Calculated properties

SiHCl3/NiSi(111) (Ni/Si termination, acac precoverage 1.9 × 10¹⁴ cm⁻²), 1.54 nm² cell, acac: acetylacetonate by RPBE//rev-vdW-DF2 (remark: the same calculation in rev-vdW-DF2 missed its lab check on clean surfaces) → adsorption energy (negative if bound) 0.32 eV
wurtzite gallium nitride, Mg-Mn pair (Mg_{Ga}–Mn_{Ga}), charge -1, Cs symmetry, atom: the defect's Mg, with 4 N as neighbours by r2SCAN → on-site force constant (stiffest axis, with all other atoms held) 14.4 eV/Å², on-site force constant (middle axis, with all other atoms held) 13.1 eV/Å², on-site force constant (softest axis, with all other atoms held) 12.0 eV/Å²
m-hafnium oxide, H-O pair (H_{i}–O_{i}), M_tot = 1 μ_B at q = -2, M_tot = 0 μ_B at q = -3, metastable state at q = -2 by HSE06 + one-dimensional multiphonon theory (remark: one charge is never the lowest (negative U); the pair isn't bound at some charges; such values missed their lab check badly, and real capture can be far faster) → direct multiphonon capture cross-section at 300 K (electron capture at charge -2) 1.7e-19 cm², direct multiphonon capture cross-section at 150 K (electron capture at charge -2) 6.2e-21 cm², direct multiphonon capture cross-section at 450 K (electron capture at charge -2) 8.9e-19 cm², direct multiphonon capture coefficient at 300 K (electron capture at charge -2) 1.6e-12 cm³/s, activation energy of the capture cross-section near 300 K (electron capture at charge -2) 0.11 eV
reaction Ir(C2H4)2Cp(g) + 11/4 O3(g) → Ir(s) + 3/4 CpH(g) + 2 C2H4(g) + 5/4 CO2(g) + 11/4 O2(g) + 1/4 H2O(g) by CCSD(T) with measured sublimation enthalpies → reaction enthalpy at 298 K -10.05 eV
(-111) facet of monoclinic ZrO2 hydroxylated to 4.5 bridging OH sites per nm², band of the Zr-O stretch of O bonded to Hf and Zr (mixed with the antisymmetric Zr-O stretch of O bonded to Hf and three Zr; one mode per cell) at the reacting site after the step O-HfCl3* + H2O → O-HfCl2(OH)* + HCl (earlier: HfCl4 binds at O-H and loses Cl as HCl), 1.3 nm² surface cell by rev-vdW-DF2 (remark: the product may have lower forms) → mean length of the stretching bonds 2.000 Å
the reaction Si3H8* → SiH3SiH2* + SiH3* on Si-terminated C54-TiSi2(111) precovered with 4.4 CH3CH(CH3)O per nm², 1.36 nm² cell by harmonic transition-state theory on RPBE//rev-vdW-DF2 (remark: the layer has a lower arrangement that the search missed; the saddle has no imaginary mode on a rigid slab; the surface itself rearranges; counts from the reactant's rearranged layer; the top may be too high, as its layer is in a higher form than the reactant's; the search may have missed a lower arrangement of the layer) → log10 of the reaction probability per collision from the gas (300 °C, if the layer doesn't block it) -43.8
wurtzite aluminum nitride, Li-Ti pair (Li_{Al}–Ti_{Al}), charge 0, spin 1/2, about Cs symmetry, nucleus: Al with 4 N at 1.87 to 1.90 Å, 1.89 Å from the atom with the most spin by r2SCAN on HSE06 geometries (remark: the isotropic part lacks core polarization) → isotropic ²⁷Al hyperfine coupling a -26.1 MHz, axial ²⁷Al hyperfine coupling b (A∥ = a + 2b) 0.89 MHz
tungsten diselenide (WSe2), lattice W atom given an initial recoil energy, 2H phase, Se coordination 6, 150 atoms, 0 K, r2SCAN+rVV10 a and c, Miller-Bravais recoil direction [-0.32 1 -0.68 -0.47], 16° from the nearest bond, impact parameter 0.7 Å relative to the Se atom 2.4 Å ahead, one trajectory, recoil energy 29.7 eV by r2SCAN molecular dynamics → distance of the struck atom from its site (at 9.15 fs) 0.50 Å, distance of the struck atom from its site (at 13.53 fs) 0.72 Å, distance of the struck atom from its site (at 18.46 fs) 0.94 Å, distance of the struck atom from its site (at 28.35 fs) 1.25 Å, distance of the struck atom from its site (at 41.4 fs) 1.57 Å, distance of the struck atom from its site (at 62.58 fs) 2.07 Å
ZrO2 (polar orthorhombic, No. 29) doped with La and Mo on 12.5% and 6.25% of the cation sites respectively, zero stress, single Zr26La4Mo2O64 SQS, single domain, axis 1 ∥ long axis, axis 3 ∥ P (fluorite reference) by LDA (remark: not checked against measurements) → piezoelectric constant e33 -2.14 C/m², piezoelectric constant e31 -0.85 C/m², piezoelectric constant e32 -0.77 C/m², piezoelectric constant e15 0.03 C/m², piezoelectric constant e24 1.19 C/m²
adsorbate-free In2O3(111) in the bixbyite structure, O atom (bonded to H and C, and to In of the surface; donating an H bond to O) of intact adsorbed EtOH, surface concentration Γ = 0.56 nm⁻² by r2SCAN ΔSCF on r2SCAN+rVV10 geometries → core-level O 1s binding energy (from the vacuum level of the adsorbate-free surface, calibrated to one measured line) 538.06 eV, core-level O 1s binding-energy shift (relative to the substrate's own line) 3.12 eV, initial-state part of the O 1s shift (relative to the substrate's own line) 1.43 eV, final-state (screening) part of the O 1s shift (relative to the substrate's own line) 1.69 eV
GaAlAs2:Mg (P-4m2, [Mg] = 3.4×10²⁰ cm⁻³, 3.12% of Al sites), atomically ordered alloy, neutral dopants on a regular lattice, r2SCAN cell of the dopant-free crystal, SOC off by TASK on r2SCAN geometries (remark: not checked against measurements) → dopant scattering potential for holes (rms matrix element times cell volume, between states 0.48 Å⁻¹ apart and 0.17 eV from the band edge) 44 eV Å³
hydroxylated (101) face of α-cristobalite SiO2 with 4.9 OH nm⁻² present as single silanols, band of the bend of OH bonded to Si (mixed with the Si-O stretch of OH bonded to Si; motion of the slab's own bonds; one mode per cell) at the reacting site before the step O-H* + Hf(NEtMe)4 → O-Hf(NEtMe)3* + HNEtMe, 1.6 nm² surface cell by PBEsol (remark: such values missed their lab check in r2SCAN+rVV10) → harmonic wavenumber 991 cm-1
(110) surface of diamond covered with hydrogen except at the reaction site, reaction H(g) + CH3* → CH4(g) (abstraction by a radical) at a surface C atom, H* on an C next to the site, 1.07 nm² cell by transition-state theory on RPBE//r2SCAN+rVV10 (remark: r2SCAN+rVV10 missed its lab check on barriers) → log10 of the rate of crossing the barrier in s⁻¹ (from the gas at 1 Torr, per free site, 700 °C) 1.2, log10 of the rate of crossing the barrier in s⁻¹ (from the gas at 1 Torr, per free site, 900 °C) 1.9, log10 of the rate of crossing the barrier in s⁻¹ (from the gas at 1 Torr, per free site, 1100 °C) 2.4
a-InGaZnO4 at a low density of 5.24 g/cm³, O atom (bonded to 3 In and 1 Zn; 3.43 Å from the defect) at an O vacancy holding two H (charge 0; as two H on metals; the missing O was bonded to 1 In, 1 Ga and 1 Zn; nearest metals Ga at 1.7 Å, Zn at 2.0 Å, In at 2.6 Å, Zn at 3.0 Å and In at 3.6 Å) by r2SCAN (remark: such values missed their lab check; a learned potential made the glass; includes a lasting rearrangement of the glass) → quadrupole coupling C_Q of ¹⁷O 3.17 MHz, field-gradient asymmetry η 0.66
gaseous Zr(allyl)Cl3, name: (allyl)trichlorozirconium by binary-encounter-Bethe (BEB) theory on G0W0 levels//ωB97X-D3(BJ) (remark: not checked against measurements) → peak total electron-impact ionization cross section 22.5 Å², electron energy at the peak of the ionization cross section 70 eV
formation of CH2* and O* from HCHO* on the Rh(111) slab with EtCp preadsorbed at a surface density of 1.9 nm⁻², supercell area of 1.57 nm² by optB88-vdW//rev-vdW-DF2 (remark: the same calculation in rev-vdW-DF2 missed its lab check on clean surfaces' barriers; any barrier to entering the layer is left out) → energy of the transition state relative to the gas-phase reactant -0.03 eV
Bi at the Σ5 (210)[001] symmetric tilt grain boundary in bcc Mo, one solute atom per 0.89 nm² by r2SCAN (remark: not checked against measurements) → free-surface segregation energy from a substitutional site in bulk Mo (negative if bound) (solute at its most stable site on either fracture surface) -4.92 eV
initially bare tetragonal SrTiO3(001), TiO2-ended, after replacing 2.5 O per nm² by S, 1.21 nm² supercell by RPBE//r2SCAN+rVV10 (remark: a rebuilt layer, which a real surface needn't reach) → shift of the vacuum level from the unmodified surface (against the potential deep in the slab) -0.06 eV
A-type lanthanum oxide, Br_{i} diffusion, path: the lowest for long-range travel within one plane, charge +1 by HSE06 (remark: not checked against measurements) → migration barrier 2.70 eV, migration volume (positive if pressure raises the barrier) -4.7 Å³, slope of the migration barrier with tensile biaxial strain in the (001) plane 52 meV/%, slope of the migration barrier with tensile strain under uniaxial stress along [100] (minimum over orientations) -83 meV/%, slope of the migration barrier with tensile strain under uniaxial stress along [100] (maximum over orientations) 105 meV/%
short-circuited capacitor of tetragonal P4mm PbZr0.5Ti0.5O3(001) with Rh-terminated RhAl(001) electrodes, 17 cation planes thick, ending in PbO, ordered alloy, CsCl-type RhAl strained to fit the film, abrupt single-domain model by TASK on r2SCAN+rVV10 geometries (remark: the same calculation in HSE06 missed its lab check; the electrode is strained by up to 5.2%) → electron barrier (interface that the polarization points away from) 1.69 eV, electron barrier (interface that the polarization points toward) 1.23 eV, hole barrier (interface that the polarization points away from) 1.72 eV, hole barrier (interface that the polarization points toward) 2.18 eV
gas-phase conversion of Hf(OH)3Cl to Hf(OH)4 via protonolysis by H2O with release of HCl by ωB97X-D3(BJ) → Hf-O distance (new bond in the first product) 1.93 Å, Hf-O Mayer bond order (new bond in the first product) 0.99, Hirshfeld charge on the Hf in the first product 0.88 e, H-Cl distance (new bond in the second product) 1.28 Å, H-Cl Mayer bond order (new bond in the second product) 0.99
CF2 on the bare (11-20) face of 4H-SiC, coverage 0.93 per nm², reacted: split into CF (on C and Si) and F (on Si), 1 C-F bond opened by ωB97M-V//r2SCAN+rVV10 (remark: the same calculation in r2SCAN+rVV10 missed its lab check; other products may be lower) → reactive adsorption energy from the gas (negative if exothermic) -4.33 eV
β-Si3N4(0001) surface with 6.0 NH2 and 6.0 NH groups per nm², Si atom (in C2H10N3Si; bonded to H and 2 N, and to N of the surface) of the adsorbed product of the step N-SiH(NMe2)2* + N2H4 → N-SiH(NMe2)(NHNH2)* + HNMe2 (earlier: SiH(NMe2)3 binds at N-H and loses NMe2 as HNMe2), surface concentration Γ = 0.67 nm⁻² by HSE06 ΔSCF on r2SCAN+rVV10 geometries (remark: not checked against measurements; the product may have lower forms) → core-level Si 2p3/2 binding-energy shift (relative to Si bonded to H and 3 N in gaseous SiH(NMe2)3) -1.03 eV
a-Si2N2O slab carrying 1.7 NH2, 3.4 OH and 3.4 NH per nm² of surface, etch step (*NH)2(*O)Si(OH) + H2O(g) + H2O(g) → (*NH)2Si(OH)2 + *OH + H2O(g) (H2O breaking the Si-O back bond, with a second H2O as the proton's relay), cleavage of the 1.66 Å bond of the Si initially coordinated by O at 1.62 and 1.66 Å and N at 1.70 and 1.73 Å, cell area 1.18 nm² by rev-vdW-DF2//r2SCAN+rVV10 (remark: not checked against measurements; one patch of a glass that a learned potential made; one site of one small amorphous model; the surface is metastable, as it has a lower form) → co-adsorption energy of both molecules before reaction (negative if bound) -1.39 eV
amorphous In-Ga-Zn oxide (In:Ga:Zn = 2:1:3), Zn atom (neighbours O at 1.93, 1.94, 1.98 and 2.43 Å; nearest metal Zn at 2.92 Å; 3.85 Å from the defect) at an O vacancy (charge +2; the missing O was bonded to 3 In and 1 Zn; nearest metals Zn at 2.1 Å, In at 2.2 Å, In at 2.4 Å, In at 2.6 Å and In at 3.5 Å) by r2SCAN (remark: not checked against measurements; a learned potential made the glass; includes a lasting rearrangement of the glass; without the cell's charged background, about 0.2 eV higher per unit of positive charge; with the core hole its sign may differ) → initial-state Zn 1s binding-energy shift (relative to its element's mean in the defect-free film) 0.48 eV, initial-state Zn 1s binding-energy shift (relative to the same atom without the defect) 0.55 eV
zinc blende gallium arsenide (space group F-43m, No. 216), interstitial Pt (Pt_{i}), charge +1, spin 1/2, about C1 symmetry, nucleus: Ga with 4 As at 2.44 to 2.46 Å, 2.44 Å from the atom with the most spin by HSE06 (remark: the isotropic part lacks core polarization) → principal ⁶⁹Ga hyperfine value (smallest in size) -42.7 MHz, principal ⁶⁹Ga hyperfine value (middle in size) -43.3 MHz, principal ⁶⁹Ga hyperfine value (largest in size) -47.5 MHz
hydrolysis of the Sc–O bond in the Sc2O3 cluster model Sc(OH)F(H2O)-OSc(OH)2(H2O) by H2O in aqueous solution, neat H₂O, hydrolytic route, 3 added explicit H₂O by r2SCAN-D4/SMD//B3LYP-D4 (remark: this method missed its lab check; the metal has fewer neighbors than in many solids, so may react far more easily than its film; the metal may hold too few waters; ωB97M-V's barriers on metals are below measured ones; forms with a further bridge, which can be much lower, were left out) → Gibbs energy barrier at 25 °C (largest rise from the reactants or any minimum reached first) 33.9 kJ/mol, log10 of the Eyring rate per bond in s⁻¹ (25 °C, in pure water) 6.8
HfZrO4 (space group Pc), F on O's site next to Ti on Hf's site, polar orthorhombic phase, Hf and Zr in alternate (001) planes, charge +1, on the O site with 2 Hf at 2.04 to 2.13 Å and 1 Zr at 2.17 Å, atom: F with 1 Hf at 2.11 Å, 1 Zr at 2.27 Å, 1 Ti at 2.34 Å and 5 O at 2.45 to 2.71 Å, part of the defect by HSE06 ΔSCF on r2SCAN geometries (remark: such values missed their lab check, which had only other elements) → core-level F 1s binding-energy shift (relative to F on O's site at charge +1) -0.35 eV
interstitial C near the interface of SiO2 on the polar faces of 4H-SiC, 2.1 Å into the amorphous SiO2 from interface 1, the Si face, (0001), of 4H-SiC against SiO2, bonded to 1 O at charge +2, bonded to 1 H + 1 O + 1 Si at charge -1 by TASK (remark: one site in one model; its rebonding leaves an atom further out short of a bond; the defect moves or rebonds away from this site; its depth differs with its charge; the same calculation in HSE06 missed its lab check) → transition level above valence band of 4H-SiC (+2/0) 0.65 eV
IrAl (space group Pm-3m, No. 221), (111) cleavage, cleaved between atomic layers 0.86 Å apart, one surface Al-terminated and the other Ir-terminated by PBEsol on rescaled r2SCAN geometries (remark: not checked against measurements; may be of another magnetic state) → relaxed work of separation (both faces together, in the 1×1 cell) 5.18 J/m², rigid work of separation (both faces together, unrelaxed) 5.75 J/m², peak traction (in rigid separation, estimated at r2SCAN's peak opening) 34.0 GPa
Rh_i in a-SiBCN:H (8% H), in the -1 charge state, mean over the most stable site of each cell by r2SCAN (remark: the glass is a bond-switching model; the guest binds to a flaw of the glass in some cells) → Bader charge of Rh -0.35 e, net spin moment 0.0 μB
interstitial oxygen in amorphous indium zinc oxide (In:Zn = 1:3), at the position where it settles into a peroxide moiety at charge 0, one O threefold coordinated by Zn at 1.98, 2.04 and 2.42 Å, the other twofold at 1.98 and 2.04 Å by HSE06 (remark: a learned potential made the glass; not checked against measurements, and a related check on crystals missed; one site in one model; includes a lasting rearrangement of the glass) → transition level above valence band (0/-2) 1.54 eV